Compound; System; Functional; Remark; Result
InGaZnO4 (amorphous, surface OH: 6.9 nm⁻²); "band of the Ga-O stretch of OH bonded to Ga (the higher in wavenumber of 2 such; one mode per cell) at the reacting site before the step O-HfCl3* + H2O → O-HfCl2(OH)* + HCl (earlier: HfCl4 binds at O-H and loses Cl as HCl), simulation cell of 1.2 nm²"; GGA-PBEsol; "not checked against measurements; one small patch, and a learned potential made the glass; other bonds also changed, which the equation doesn't show; rough, from few k-points"; infrared intensity per cell, sum of the two in-plane polarizations 36 km/mol
the third transition state in the aqueous cleavage of the Si-O bond of SiF3-OSiH3 (a cluster model of SiO2) by NH2OH (by its O); "3 further explicit waters, etchant at 1 mol/L, associative path; at this point: Si-O forms"; B3LYP-D4/C-PCM; -; "Si–O(leaving group) distance 1.661 Å; magnitude of the imaginary frequency ν‡ 56 cm^-1; incipient Si–O bond length 2.969 Å; bond angle between the attacking and departing groups 178 degrees"
clean W(110); "reaction SiH2* → SiH* + H* (further dissociation; following SiH4 → SiH3* + H* and then SiH3* → SiH2* + H*; the grafted Si is bonded to four W of the surface), surface supercell of 1.13 nm²"; r2SCAN+rVV10; not checked against measurements; "Ea 0.02 eV; backward reaction barrier 0.47 eV"
reaction Ru(dmpd)2(g) + 8 O3(g) → Ru(s) + 10 CO2(g) + 4 CO(g) + 11 H2(g); dmpd: 2,4-dimethylpentadienyl; ωB97M-V with measured sublimation enthalpies; this method missed its lab check; ΔH(298 K) of reaction -60.96 eV